Calculated properties

| crystal | space group | case | method | remark | result |
|---|---|---|---|---|---|
| NbSi₂ | P6₂22, No. 180 | B hopping between interstitial positions | PBEsol on rescaled r2SCAN geometries | not checked against measurements; by separate channels that join only at a higher energy | migration barrier for diffusion within the (001) plane (without zero-point energy) 2.19 eV; migration barrier for diffusion within the (001) plane (with zero-point energy from r2SCAN) 2.15 eV |
| amorphous 2:1:2 indium-gallium-zinc oxide | - | Zn atom (bonded to 3 O; to 4 O without the defect; 2.49 Å from the defect) at an O vacancy with one H 2.2 Å away (charge -1; as H on metal; the missing O was bonded to 1 In and 3 Zn; the metals nearest to the vacant site are Zn at 1.5 Å, In at 1.9 Å, Zn at 2.4 Å, Zn at 2.5 Å and Zn at 3.7 Å) | r²SCAN | such values missed their lab check; a learned potential made the glass; metals trap two of the electrons, and in HSE06 such forms are almost never as stable as charge +1 | quadrupole coupling C_Q of ⁶⁷Zn 46.2 MHz; field-gradient asymmetry η 0.38 |